Calculated properties

* Hf2FeSi2 (C2/m), neutral He interstitial, 30-atom cell, from the pure elements: MACE-MPA-0 (machine-learned potential) energy of formation 0.64 eV
* CaCu6As2 (P4/mmm, #123), neutral vacancy on the As sublattice (V_As), pure-element reservoirs, 36-atom supercell: optPBE-vdW (remark: doubtful: it includes the strain energy of another functional's geometry) energy of formation 0.77 eV
* Sc2Fe3Ir (R-3m), neutral Ir-on-Fe antisite, 24-atom cell, from the pure elements: DFT-PBEsol energy of formation -0.74 eV
* Sc5Al3N8 (P4mm, #99), neutral Al-on-Sc antisite defect (Al_Sc) (site 1 of 4), pure-element reservoirs, 32-atom supercell: MS-B86bl (remark: doubtful: it includes the strain energy of another functional's geometry) energy of formation 1.76 eV
* HfTaSe3Te (P3m1, #156), neutral vacancy on the Se sublattice (V_Se) (site 3 of 3), pure-element reservoirs, 24-atom supercell: r²SCAN+D3(BJ) energy of formation 3.75 eV
* MoFeIr6 (P4/mmm), neutral Mo vacancy, 32-atom cell, from the pure elements: DFT-PBEsol (remark: not the ground state) energy of formation 3.20 eV
* LaRuGe (P4/nmm, #129), neutral H interstitial (H_i), pure-element reservoirs, 24-atom supercell: DFT-PBEsol energy of formation -0.62 eV
* ZrPtS3Te (P3m1, #156), neutral vacancy on the Te sublattice (V_Te), pure-element reservoirs, 24-atom supercell: optB86b-vdW (remark: doubtful: it includes the strain energy of another functional's geometry) energy of formation 1.70 eV
* ScSbSeTe2 (C2/m), neutral Te-on-Se antisite (next to 6 Sb), 30-atom cell, from the pure elements: rVV10 (remark: doubtful: it relaxed to a cell whose proportions differ from the given one's by over 8%) energy of formation 0.54 eV
* Nb3N2 (R-3c), neutral H interstitial, 40-atom cell, Nb-rich: PET-OMat-S (machine-learned potential) energy of formation -0.03 eV
* Pd6AgBi (P4/mmm, #123), neutral Bi self-interstitial (Bi_i), pure-element reservoirs, 32-atom supercell: rev-vdW-DF2 (remark: doubtful: it includes the strain energy of another functional's geometry) energy of formation 4.71 eV
* NiSe (P-3m1, #164), neutral vacancy on the Se sublattice (V_Se), 36-atom cell, Ni-rich growth conditions: DFT (r2SCAN) (remark: doubtful: it includes the strain energy of another functional's geometry) energy of formation 1.96 eV